Calculated properties

CmHP₄O₁₂ in P1̄
functional: r²SCAN
total magnetization: 7 μB per formula unit
μ0M: 0.35 T

BaCm(CO₃)₂F in R3̄m
functional: r²SCAN
total magnetization: 0.00 μB per formula unit

NaCu₂CmF₈ in I422
functional: r²SCAN
total magnetization: 5 μB per formula unit
μ0M: 0.38 T

CmBN₂ in R3̄c
functional: r²SCAN
total magnetization: 0.00 μB per formula unit

CmNbO4 in P2/c
functional: r²SCAN
total magnetization: 0.00 μB per formula unit

CsCm₂Ti₂NbO₁₀ in Cm
functional: r²SCAN
total magnetization: 0.00 μB per formula unit

CaFeCmHfO₆ in F4̄3m
functional: r2SCAN+U
total magnetization: 0.00 μB per formula unit

RbK2CmV2O8 in P-3m1
functional: r²SCAN
total magnetization: 0.00 μB per formula unit

K₃CmSb₂O₆ in P3̄m1
functional: r²SCAN
total magnetization: 0.00 μB per formula unit

Fr₃Cm(PO₄)₂ in P3̄m1
functional: r²SCAN
total magnetization: 0.00 μB per formula unit

FrMnCmSe₃ in Cmcm
functional: r2SCAN+rVV10
total magnetization: 0.00 μB per formula unit

Pt2Cm5O12 in C2/m
functional: r²SCAN
total magnetization: 0.00 μB per formula unit

FrCdCmTe₃ in Cmcm
functional: r2SCAN+rVV10
total magnetization: 0.00 μB per formula unit

BaLaCuCmO₅ in Cmmm
functional: r²SCAN
total magnetization: 0.00 μB per formula unit

Cs8CmO6 in P-1
functional: r2SCAN+rVV10
total magnetization: 6 μB per formula unit
μ0M: 0.17 T

Cs3CmSb2O6 in P-3m1
functional: r²SCAN
total magnetization: 0.00 μB per formula unit

CsCmPo₂ in R3̄m
functional: r2SCAN+rVV10
total magnetization: 0.00 μB per formula unit

Ra₂Ag₅CmS₆ in C2/m
functional: r²SCAN
total magnetization: 0.00 μB per formula unit

CmAs in Fm3̄m
functional: r2SCAN+rVV10
total magnetization: 7 μB per formula unit
μ0M: 1.58 T
P(EF): 70 %

SrCm₂F₈ in C2/m
functional: r²SCAN
total magnetization: 0.00 μB per formula unit

CuCmS₂ in P2₁/c
functional: r²SCAN
total magnetization: 0.00 μB per formula unit

Bi3CmS6 in P21/m
functional: r2SCAN+rVV10
total magnetization: 0.00 μB per formula unit

NaCmTiO₄ in P4/nmm
functional: r²SCAN
total magnetization: 0.00 μB per formula unit

Cs₂KCmI₆ in Fm3̄m
functional: r2SCAN+rVV10
total magnetization: 7 μB per formula unit
μ0M: 0.16 T